Computed values

Pd2Zn3Al2 (space group C2/m) by DFT-r2SCAN -> E_form -0.49 eV atom⁻¹
TiCu8Zn2 (space group C2/m) by DFT-r2SCAN -> mean net atomic charge of Ti from Bader analysis 1.41 e, mean net atomic charge of Cu from Bader analysis -0.23 e, mean net atomic charge of Zn from Bader analysis 0.20 e
Y2Pd4AuGe3 (space group P-4m2) by DFT-r2SCAN -> n(Y 4d) per atom summed over filled states 1.9, Y 4d-band center vs. EF (occupied states) -2.61 eV, n(Pd 4d) per atom summed over filled states 9.3, Pd 4d-band center vs. EF (occupied states) -3.63 eV, n(Au 5d) per atom summed over filled states 9.6, Au 5d-band center vs. EF (occupied states) -4.73 eV
ZrNi2Ir (space group Pmmn) by DFT-r2SCAN -> Zr local moment -0.07 Bohr magnetons, Ni local moment 0.32 Bohr magnetons, Ir local moment 0.16 Bohr magnetons